- PbBiO2I [Cmcm]: r2SCAN, on the structure from HSE06, of the electrons alone, at long wavelengths n_r2SCAN 2.480, r²SCAN-calculated refractive index anisotropy Δn 0.162
- Rb4LiSn8TeI3Cl16 [P1]: r2SCAN, on the structure from HSEsol, of the electrons alone, at long wavelengths n_r2SCAN 2.013, r²SCAN-calculated refractive index anisotropy Δn 0.468